Calculated properties

We ran GGA-PBEsol on a HInO$_2$(100) slab [Pmn2$_1$, #31] (10.0 Å thick film) and found that its EA is 4.85 eV. When a Zr$_3$NbC$_4$(11$\bar{2}$0) slab [R$\bar{3}$m, #166] (6.6 Å thick film) is calculated with GGA-PBE, the surface energy γ is 3.05 J m⁻². When SnSi$_5$C$_6$ [P3m1, #156] is calculated with PET-MAD-S 1.6 (machine-learned potential), the isotropic shear modulus μ (Hill approximation) is 151.2 GPa, the modulus of elasticity (Hill average) is 360.3 GPa, the second-order elastic constant C$_{11}$ is 426.2 GPa, the second-order elastic constant C$_{12}$ is 92.06 GPa, the second-order elastic constant C$_{13}$ is 58.10 GPa and the second-order elastic constant C$_{33}$ is 482.5 GPa. When a W-for-Ta substitution (site 1 of 2) in Ta$_2$NbP$_3$ [C2, #5] (sublattice concentration 1/10) is calculated with r2SCAN+D3(BJ) (remark: doubtful: it includes the strain energy of another functional's geometry), the ΔE$_{sub}$ is 0.96 eV. We ran optB88-vdW on a two-dimensional (2D) nanosheet of ordered Hf$_{0.5}$Zr$_{0.5}$S$_2$ [C2/m, #12] (3-layer stack) and found that its EA is 5.69 eV. When ordered Cd$_{0.75}$Hg$_{0.25}$S [P$\bar{4}$3m, #215] is calculated with PET-OMAD-S (machine-learned potential), the Debye temperature Θ$_D$ from the average sound velocity is 197.1 K. When an Y$_2$AlSnGe$_2$(100) slab [C2/m, #12] (15.6 Å thick film) is calculated with GGA-PBE, the calculated bandgap energy is 0.00 eV. When a Mn-for-Ti substitution in Ta$_2$TiC$_3$ [I4/mmm, #139] (sublattice concentration 1/5) is calculated with GGA-PBEsol, the ΔE$_{sub}$ is 3.15 eV.